Computed values

DD-RSH-CAM gives a S vacancy in La$_2$Cu$_2$O$_2$TeS (P4mm) a transition level ε(0/−) measured from the VBM of 2.09 eV, a transition level ε(0/−) measured down from the CBM of 0.50 eV, a transition level ε(−/2−) measured from the VBM of 2.21 eV and a transition level ε(−/2−) measured down from the CBM of 0.38 eV.
r2SCAN+rVV10 with HSE06 band edges gives a Te vacancy in Sc$_2$GeTe$_4$ (C2/m) (lattice site 4i, frac. coords [0.12, 0, 0.46]) (remark: further charges may be stable) a transition level ε(2+/0) measured from the VBM of 0.67 eV and a transition level ε(2+/0) measured down from the CBM of 0.13 eV.
hybrid DFT (HSE06) gives C on O's site in BaAu2O4 (I41/a) (remark: further charges may be stable) a transition level ε(0/−) measured from the VBM of 2.11 eV, a transition level ε(0/−) measured down from the CBM of 0.99 eV, a transition level ε(−/2−) measured from the VBM of 2.62 eV and a transition level ε(−/2−) measured down from the CBM of 0.48 eV.
hybrid DFT (HSE06) gives a H interstitial in Na$_2$Ba$_2$UO$_2$S$_4$ (P-1) a transition level ε(+/0) measured from the VBM of 1.23 eV and a transition level ε(+/0) measured down from the CBM of 1.33 eV.